- KCaSbBr2Cl4 (C2): GGA-PBEsol (remark: doubtful) hole mass (harmonic mean over directions) 2.601 m_e